According to RPBE, diffusion of Ga through the fcc Rh lattice (remark: the same calculation in r2SCAN missed its lab check) has a migration barrier of the Ga_Rh–V_Rh complex of 1.54 eV. According to RPBE, Ga diffusion along the coincidence interface of Rh(111) with Al-terminated α-Al2O3(0001) (matched at 3:1 surface cells, rotated by 30°, Al2O3 strained by -2.2% and -2.2%) (remark: the same calculation in r2SCAN missed its lab check; an idealized interface; the cell's two interfaces act on each other across the thin layer) has a diffusion barrier of the Ga_RhV_Rh pair along [$\bar{1}$01] of 1.37 eV and a diffusion barrier of the Ga_RhV_Rh pair along [1$\bar{2}$1] of 1.37 eV.